* fluorinated (111) surface of cubic bixbyite Y$_{2}$O$_{3}$ with 3.1 bridging F atoms per nm², surface Y atom (bonded to 5 O, and to 2 O of the adsorbate; 1.4 Å below the adsorbate-free surface's top heavy atom) beside reacted hexafluoroacetylacetone (enol) (split into C5HF6O2 (on Y) and H (on O)), adsorption density 0.52 nm⁻²: r²SCAN on r²SCAN+rVV10 geometries (remark: other products may be lower) Bader charge of Y (ground state) 2.24 e, Bader charge of Y (with the core hole, counting its charge) 2.57 e
* HfZrO4 (space group Pc), Sr on Hf's site next to Y on Hf's site, polar orthorhombic phase, Hf and Zr in alternate (001) planes, charge -1, atom: Y with 8 O at 2.11 to 2.61 Å, part of the defect: DFT-r2SCAN Bader charge of Y (ground state) 2.22 e